Calculated properties

cubic trinickel silicide (No. 221) / GGA-PBEsol (remark: doubtful) / electron-phonon coupling constant λ 0.108 / electrons' mean free path at 300 K 10.87 nm
tetragonal YLuH$_{4}$ (No. 129), periodic 2/2 multilayer / r²SCAN / density of states within about 0.4 eV of the Fermi level 0.194 states/eV per atom
WO3 (Im-3) / HISS (remark: doubtful) / calculated band gap 2.36 eV [experimental value: WO3 (phase not stated): band gap 2.7 eV (indirect, approximate)]
CuPN2 (I-42d) / GGA-PBEsol / bulk modulus 225 GPa
CaIn2TiO6 (R3), at 3 GPa / MACE-MPA-0+D3(BJ) (machine-learned potential) / volume 12.4 Å³ per atom
orthorhombic Mg$_{2}$AlNO$_{2}$ (No. 36) / SevenNet-l3i5 (machine-learned potential) / formation energy -2.19 eV per atom
monoclinic NaGaAs (No. 12), biaxially strained by -1% in the (001) plane / HSE06 / calculated smallest direct gap 1.043 eV / energy relative to the unstrained cell 1.137 meV/atom / mean in-plane stress, positive in tension -0.790 GPa
monoclinic Cs$_{4}$AuLiAs$_{2}$ (No. 12) / HSE06 (remark: doubtful) / hole mass (harmonic mean over directions) 1.365 m_e
rhombohedral TaSe$_{2}$H (No. 160), in the unit cell of TaS$_{2}$H / SOGGA11-X / calculated band gap 3.47 eV
cubic Nb$_{6}$ReAl (No. 200) / rev-vdW-DF2 / density of states within about 0.2 eV of the Fermi level 0.681 states/eV per atom
rhombohedral CaCu$_{4}$P$_{2}$ (No. 166), biaxially strained by +1% in the (0001) plane / LDA / density of states within about 0.2 eV of the Fermi level 0.195 states/eV per atom
monoclinic InSn$_{3}$C$_{3}$N (No. 6) / r²SCAN / lowest optical phonon at the zone centre (negative if imaginary) 95.68 cm⁻¹